{"compound": "Li5Cl4Br", "space_group": "Immm", "system": "neutral Li vacancy (site 3 of 3), 30-atom cell, from the pure elements", "method": "SevenNet-l3i5 (machine-learned potential)", "formation energy [eV]": 3.66}
{"compound": "GeSi9", "space_group": "Cm", "system": "neutral silicon-site vacancy (VSi) (site 9 of 9), supercell of 30 atoms, under silicon-rich conditions", "method": "PET-OMAD-S (machine-learned potential)", "formation energy [eV]": 2.93}
{"compound": "Mg2CdZnO4", "space_group": "P3m1", "system": "neutral O vacancy (next to 3 Cd and 1 Mg), 32-atom cell, from the pure elements", "method": "GGA-PBE", "formation energy [eV]": 2.08}
{"compound": "In3Ga2AlP6", "space_group": "P3m1", "system": "neutral antisite aluminum on the indium sublattice (AlIn) (site 3 of 3), 36 atoms per supercell, pure elements as reference", "method": "GGA-PBEsol", "formation energy [eV]": -0.85}
{"compound": "Li2MgPb", "space_group": "Fm-3m", "system": "neutral Mg vacancy, 32-atom cell, from the pure elements", "method": "PBEsol+D3(BJ)", "remark": "doubtful: it includes the strain energy of another functional's geometry", "formation energy [eV]": 0.54}
{"compound": "BCT-zinc oxide", "system": "neutral zinc-site vacancy (VZn), supercell of 32 atoms, under zinc-rich conditions", "method": "GGA-PBE", "formation energy [eV]": 5.16}
{"compound": "InAs (indium arsenide)", "space_group": "P3m1", "system": "neutral hydrogen in an interstitial position (H_i), +2% biaxial (0001) strain, 36-atom supercell, In-rich conditions", "method": "AM05", "remark": "doubtful: it includes the strain energy of another functional's geometry", "formation energy [eV]": 1.08}
{"compound": "ZnSiN2 (zinc silicon nitride)", "space_group": "R3m", "system": "neutral nitrogen-site vacancy (VN) (next to 3 Si and 1 Zn), (0001) biaxial strain ε = -1.2% (indexed on the ordered crystal's axes), 28 atoms per cell, elemental reference states", "method": "GGA-PBEsol", "formation energy [eV]": 5.02}
{"compound": "Ga3AlAs4", "space_group": "P3m1", "system": "neutral antisite aluminum on the gallium sublattice (AlGa) (site 2 of 3), 32 atoms per supercell, pure elements as reference", "method": "r²SCAN", "remark": "doubtful: it includes the strain energy of another functional's geometry", "formation energy [eV]": -0.35}
{"compound": "Ni4Mn3Al", "space_group": "Im-3m", "system": "neutral Ni vacancy, 32-atom cell, from the pure elements", "method": "GGA-PBEsol", "formation energy [eV]": 1.22}
{"compound": "LaAuAl3", "space_group": "I4mm", "system": "neutral Au vacancy, 25-atom cell, from the pure elements", "method": "GGA-PBE", "remark": "doubtful: it includes the strain energy of another functional's geometry", "formation energy [eV]": 2.14}
{"compound": "Rh2CoNiAl4", "space_group": "P4/mmm", "system": "neutral Al vacancy, 32-atom cell, from the pure elements", "method": "PET-OMat-S (machine-learned potential)", "formation energy [eV]": 2.18}
{"compound": "Sr4Bi3", "space_group": "I-43d", "system": "neutral interstitial bismuth (Bi_i), supercell of 28 atoms, under strontium-rich conditions", "method": "rSCAN", "remark": "doubtful: it includes the strain energy of another functional's geometry", "formation energy [eV]": 3.41}
{"compound": "monoclinic HfO2", "space_group": "P21/c", "system": "neutral O interstitial, 24-atom cell, Hf-rich", "method": "r²SCAN", "formation energy [eV]": 7.43}
{"compound": "HfZrGe2O8", "space_group": "I-4", "system": "neutral oxygen-site vacancy (VO) (site 1 of 2), 24 atoms per supercell, pure elements as reference", "method": "MACE-MPA-0 (machine-learned potential)", "formation energy [eV]": 4.09}
{"compound": "LaFeSi", "space_group": "P4/nmm", "system": "neutral interstitial iron (Fe_i), 24 atoms per supercell, pure elements as reference", "method": "LDA", "remark": "doubtful: it includes the strain energy of another functional's geometry", "formation energy [eV]": 1.18}
{"compound": "Pb4S3Se", "space_group": "R-3m", "system": "neutral Se vacancy, 32-atom cell, from the pure elements", "method": "GGA-PBEsol", "formation energy [eV]": 2.18}
{"compound": "Ga2Al2PSb3", "space_group": "P-4m2", "system": "neutral hydrogen in an interstitial position (H_i), 32 atoms per supercell, pure elements as reference", "method": "GGA-PBEsol", "formation energy [eV]": 1.20}
{"compound": "Sb2SSeI2", "space_group": "P21/m", "system": "neutral selenium-site vacancy (VSe), 24 atoms per supercell, pure elements as reference", "method": "PBE+D3(BJ)", "formation energy [eV]": 1.45}
{"compound": "Sn2GeSe6", "space_group": "C2/m", "system": "neutral antisite germanium on the tin sublattice (GeSn), 27 atoms per supercell, pure elements as reference", "method": "PBE+D3(BJ)", "formation energy [eV]": 0.72}
{"compound": "HfZrO4 (HZO)", "space_group": "P-4m2", "system": "neutral antisite zirconium on the hafnium sublattice (ZrHf), 24 atoms per supercell, pure elements as reference", "method": "MACE-MPA-0 (machine-learned potential)", "formation energy [eV]": 0.59}
{"compound": "AuCu3-type YIn3", "system": "neutral antisite indium on the yttrium sublattice (InY), supercell of 32 atoms, under indium-rich conditions", "method": "PET-OMAD-S (machine-learned potential)", "formation energy [eV]": 0.69}
{"compound": "A15 Mo3Ge", "space_group": "Pm-3n", "system": "neutral Ge vacancy, 32-atom cell, Mo-rich", "method": "r²SCAN", "remark": "doubtful: it includes the strain energy of another functional's geometry", "formation energy [eV]": 2.00}
{"compound": "LaYO3 (lanthanum yttrium oxide)", "space_group": "P21/m", "system": "neutral lanthanum-site vacancy (VLa), 30 atoms per supercell, pure elements as reference", "method": "GGA-PBE", "remark": "doubtful: it includes the strain energy of another functional's geometry", "formation energy [eV]": 11.62}
{"compound": "delafossite LaCuO2", "space_group": "R-3m", "system": "neutral La-on-Cu antisite, 32-atom cell, from the pure elements", "method": "GGA-PBE", "formation energy [eV]": 0.09}
{"compound": "MgGeN2 (magnesium germanium nitride)", "space_group": "R3m", "system": "neutral nitrogen-site vacancy (VN) (next to 3 Ge and 1 Mg), 28 atoms per supercell, pure elements as reference", "method": "GGA-PBEsol", "formation energy [eV]": 2.70}
{"compound": "KRbSn2O3", "space_group": "R-3m", "system": "neutral K-on-Rb antisite, 28-atom cell, from the pure elements", "method": "LDA", "formation energy [eV]": -0.04}
{"compound": "Ga2SbAs", "space_group": "Pmm2", "system": "neutral Sb vacancy (site 2 of 2), 24-atom cell, from the pure elements", "method": "GGA-PBE", "remark": "doubtful", "formation energy [eV]": 2.42}
{"compound": "Ta2NbC3", "space_group": "P-6m2", "system": "neutral tantalum-site vacancy (VTa) (site 1 of 3), 36 atoms per supercell, pure elements as reference", "method": "GGA-PBEsol", "remark": "doubtful", "formation energy [eV]": 4.64}
{"compound": "Hf3ZrO8", "space_group": "Amm2", "system": "neutral antisite zirconium on the hafnium sublattice (ZrHf) (site 2 of 2), 24 atoms per supercell, pure elements as reference", "method": "optB88-vdW", "remark": "doubtful: it includes the strain energy of another functional's geometry", "formation energy [eV]": 0.26}
{"compound": "LaScSb", "space_group": "I4/mmm", "system": "neutral antisite antimony on the scandium sublattice (SbSc), 30 atoms per supercell, pure elements as reference", "method": "r²SCAN", "remark": "doubtful: it includes the strain energy of another functional's geometry", "formation energy [eV]": -0.23}
{"compound": "Ti2NbCN2", "space_group": "P3m1", "system": "neutral C vacancy, 24-atom cell, from the pure elements", "method": "r²SCAN", "formation energy [eV]": 1.28}